PET-MAD-S 1.6 (machine-learned potential) gives W3PdGe2Si3 (Fmm2) (remark: doubtful: the cell and its end members may not have kept one structure) an excess enthalpy over a mechanical mixture of I4mm WGeSi and I4mm WPdSi of 102.6 meV atom⁻¹.